DFT results

Be2Si7S16 (space group I-42m); HSE06; computed E_g (direct) 4.03 eV; mass per unit volume 2.08 g/cc; formation energy ΔE_cp relative to the most competing phases 40 meV per atom
TlPaO3 (space group Pm-3m); HSEsol; computed E_g (direct) 4.03 eV; bandgap calculated with spin–orbit coupling (SOC) 3.78 eV; mass per unit volume 9.86 g/cc; formation energy ΔE_cp relative to the most competing phases -20 meV per atom